## wurtzite GaN with Be on 25% of the cation sites and Ge on 25% of the cation sites, stress-free, one quasi-random Ga24Be12Ge12N48 cell, uniform polarization reversal through the layered hexagonal structure
r²SCAN+rVV10 results
average displacement of the anions with respect to the cations: 1.240 angstrom
path-averaged effective charge of an anion: -2.96 e

## Si(110) surface with all other sites capped by H, band of the umbrella of SnH3 bonded to Si (one mode per cell) at the reacting site after the step SnH4(g) → SnH3* + H* (at two bonded surface atoms (bare Si and bare Si)), A_cell = 1.3 nm²
DFT-PBEsol results
remark: the product may have lower forms
harmonic normal-mode frequency: 628 cm-1